Computed values

Q: What does PBE+D2 give for a sheet of In2Te3 (-1% biaxial strain in its plane)?
A: The computed energy band gap is 0.00 eV.

Task: estimate the PET-OMat-S (machine-learned potential) result for TiSiC2 [P3m1].
Answer: formation energy -0.13 eV/atom

Task: estimate the HSE06@PBE result for Zn2SSe [P-4m2] (-1.5% uniaxial strain along [100], other dimensions held).
Answer: computed energy band gap 2.74 eV

Q: What does GGA-PBEsol give for Cs2NaBr3 [P-3m1]?
A: The crystallographic density D<sub>x</sub> is 3.761 g/cm3, the mean nearest-neighbour (NN) spacing is 3.331 Å, the cell length a is 4.733 Å, the unit-cell parameter c is 12.03 Å and the average distance from the Br site to the atoms in its nearest-neighbour shell is 3.331 Å.